Simulation summary

[r²SCAN] SrCaPt8B2 in P6/mmm: electrons per atom (filled shells, Pt 5d) = 9.0, band centre from the Fermi level (filled shells, Pt 5d) = -3.30 eV, electrons per atom (filled shells, B 2p) = 2.6, band centre from the Fermi level (filled shells, B 2p) = -5.33 eV